DFT results

We ran r2SCAN meta-GGA on tetragonal CrGaRh2 (space group P4/mmm) and found that its atomic volume is 13.7 Å3/atom. When tetragonal Ga8LaMn4 (space group I4/mmm) is calculated with r2SCAN meta-GGA, the magnitude of CQ(Mn) is 34.4 MHz and the highest NQR transition frequency for Mn is 10.1 MHz. When monoclinic C30H34O8 (space group C2) is calculated with r2SCAN+rVV10, the average Bader volume of C is 8.5 Å3, the average Bader volume of H is 6.7 Å3 and the average Bader volume of O is 13.2 Å3. We ran r2SCAN+rVV10 on zincblende MgSe (space group F-43m) and found that its stiffness coefficient c11 is 63.4 GPa, its stiffness coefficient c12 is 44.4 GPa and its stiffness coefficient c44 is 25.6 GPa. When orthorhombic CaGaMgPt (space group Cmc21) is calculated with r2SCAN meta-GGA, the electric field gradient (EFG) Vzz at calcium nuclei is 3.09 ×10²¹ V/m², the quadrupole asymmetry parameter for calcium is 0.96, the magnitude of CQ(Ca) is 3.05 MHz, the highest NQR transition frequency for Ca is 0.589 MHz, the electric field gradient (EFG) Vzz at magnesium nuclei is 1.57 ×10²¹ V/m² and the quadrupole asymmetry parameter for magnesium is 0.20. We ran r2SCAN meta-GGA on monoclinic AgAsOS (space group P21) and found that its O 2p electron count per atom (filled states) is 4.8, its centre of gravity of the occupied O 2p states with respect to the top of the valence band is -4.48 eV, its S 3p electron count per atom (filled states) is 4.7 and its centre of gravity of the occupied S 3p states with respect to the top of the valence band is -2.94 eV. When orthorhombic Sb2Sn2Y5 (space group Cmce) is calculated with r2SCAN+rVV10, the average Bader volume of Y is 18.0 Å3, the average Bader volume of Sn is 38.3 Å3 and the average Bader volume of Sb is 43.5 Å3. When cubic Al2CNY6 (space group Fm-3m) is calculated with r2SCAN meta-GGA, the average interband ε₂ between 800 and 2500 nm is 8.8. When triclinic CdIn2Se2Te2 (space group P1) is calculated with r2SCAN+rVV10, the atomic volume is 31.9 Å3/atom. We ran r2SCAN meta-GGA on orthorhombic B4Co5Mg2 (space group Fmmm) and found that its g(EF) is 0.23 per eV per atom. When Hf2AlGe4 (space group P-4m2) is calculated with r2SCAN meta-GGA, the CIELAB lightness L* is 78, the CIELAB a* is 2, the b* coordinate in CIELAB colour space is 0.00 and the chroma C* is 2. We ran r2SCAN meta-GGA on orthorhombic GeNi2Sn (space group Pbcm) and found that its stiffness coefficient c44 is 94.4 GPa, its stiffness coefficient c55 is 81.1 GPa and its stiffness coefficient c66 is 49.7 GPa. When Ca5Ga2Si (space group I4/mcm) is calculated with r2SCAN meta-GGA, the saturation magnetization is 0.042 T and the spin polarization ratio at the Fermi level is 22 %. When S8O (space group Pca21) is calculated with r2SCAN+rVV10, the me* along a is 1.1 m₀, the me* along b is 2.0 m₀ and the electron effective mass along [001] is 3.4 m₀. When triclinic At2CaH (space group P-1) is calculated with r2SCAN+rVV10, the calculated electronic band gap is 3.84 eV. When tetragonal Rh2Ti3Zr (space group P4mm) is calculated with r2SCAN meta-GGA, the imaginary part of the interband dielectric function at 3 eV is 15 and the imaginary part of the interband dielectric function at 5 eV is 9.8.